{"formula": "BaKNbO4", "sg": "P4/nmm, tetragonal", "xc": "at 0 K, r2SCAN", "largest clamped Pockels coefficient r [pm/V]": 77.95, "clamped n³r in the best direction [pm/V]": 687.1, "largest clamped n³r over the permittivity along the field [pm/V]": 8.97}
{"formula": "F2NaNbO2", "sg": "Pc, monoclinic", "xc": "at 0 K, r2SCAN+rVV10", "largest clamped Pockels coefficient r [pm/V]": 58.09, "largest clamped n³r [pm/V]": 426.2, "clamped n³r over the permittivity along the field in the best direction [pm/V]": 17.89}
{"formula": "CsF7HI", "sg": "P-1, triclinic", "xc": "at 0 K, the Pockels tensor", "largest clamped Pockels coefficient r [pm/V]": 0.00, "clamped n³r over the permittivity along the field in the best direction [pm/V]": 0.00, "largest clamped n³r [pm/V]": 0.00}
{"formula": "B2CaH8", "sg": "P42/m, tetragonal", "xc": "at 0 K, the Pockels tensor", "largest clamped Pockels coefficient r [pm/V]": 0.00, "largest clamped n³r over the permittivity along the field [pm/V]": 0.00, "clamped n³r in the best direction [pm/V]": 0.0}
{"formula": "BeO6V2", "sg": "C222, orthorhombic", "xc": "at 0 K, PBE", "largest clamped Pockels coefficient r [pm/V]": 3.26, "largest clamped n³r [pm/V]": 28.0, "largest clamped n³r over the permittivity along the field [pm/V]": 1.09}
{"formula": "K2Se3", "sg": "Cmc21, orthorhombic", "xc": "at 0 K, r2SCAN+rVV10", "largest clamped Pockels coefficient r [pm/V]": 40.56, "largest clamped n³r [pm/V]": 712.3, "clamped n³r over the permittivity along the field in the best direction [pm/V]": 73.57}
{"formula": "Na2Nb4O11", "sg": "Cmm2", "xc": "at 0 K, r2SCAN", "largest clamped Pockels coefficient r [pm/V]": 42.04, "largest clamped n³r [pm/V]": 468.2, "clamped n³r over the permittivity along the field in the best direction [pm/V]": 14.83}
{"formula": "B6PbS12Sr2", "sg": "Cc, monoclinic", "xc": "at 0 K, r2SCAN", "largest clamped Pockels coefficient r [pm/V]": 9.74, "clamped n³r in the best direction [pm/V]": 109.6, "largest clamped n³r over the permittivity along the field [pm/V]": 8.34}
{"formula": "LaBeBO4", "sg": "I-4", "xc": "at 0 K, r2SCAN", "largest clamped Pockels coefficient r [pm/V]": 3.46, "clamped n³r in the best direction [pm/V]": 22.8, "largest clamped n³r over the permittivity along the field [pm/V]": 1.84}
{"formula": "K2TaNbO6", "sg": "R3m", "xc": "at 0 K, r2SCAN", "largest clamped Pockels coefficient r [pm/V]": 58.23, "clamped n³r in the best direction [pm/V]": 628.3, "largest clamped n³r over the permittivity along the field [pm/V]": 11.53}
{"formula": "BiNaO6Pb2", "sg": "R3, rhombohedral", "xc": "at 0 K, r2SCAN", "largest clamped Pockels coefficient r [pm/V]": 4.97, "clamped n³r over the permittivity along the field in the best direction [pm/V]": 3.86, "largest clamped n³r [pm/V]": 85.4}
{"formula": "LiO6VW", "sg": "R3, rhombohedral", "xc": "at 0 K, r2SCAN+rVV10", "largest clamped Pockels coefficient r [pm/V]": 29.36, "clamped n³r in the best direction [pm/V]": 376.3, "largest clamped n³r over the permittivity along the field [pm/V]": 19.73}
{"formula": "ferroelectric LiTaO3", "sg": "R3c", "xc": "at 0 K, r2SCAN", "largest clamped Pockels coefficient r [pm/V]": 25.20, "clamped n³r in the best direction [pm/V]": 252.9, "largest clamped n³r over the permittivity along the field [pm/V]": 7.55}
{"formula": "HNbO4Rb2", "sg": "P1, triclinic", "xc": "at 0 K, r2SCAN", "largest clamped Pockels coefficient r [pm/V]": 16.88, "clamped n³r in the best direction [pm/V]": 98.0, "largest clamped n³r over the permittivity along the field [pm/V]": 6.63}
{"formula": "I4In2Zn", "sg": "P21, monoclinic", "xc": "at 0 K, r2SCAN", "largest clamped Pockels coefficient r [pm/V]": 13.94, "clamped n³r in the best direction [pm/V]": 173.2, "largest clamped n³r over the permittivity along the field [pm/V]": 7.55}
{"formula": "CaSnP2", "sg": "I-42d", "xc": "at 0 K, r2SCAN", "largest clamped Pockels coefficient r [pm/V]": 3.41, "largest clamped n³r [pm/V]": 82.1, "clamped n³r over the permittivity along the field in the best direction [pm/V]": 4.99}
{"formula": "C2O8Sb2Sr", "sg": "Ccc2, orthorhombic", "xc": "at 0 K, r2SCAN", "largest clamped Pockels coefficient r [pm/V]": 9.18, "clamped n³r in the best direction [pm/V]": 61.9, "largest clamped n³r over the permittivity along the field [pm/V]": 6.39}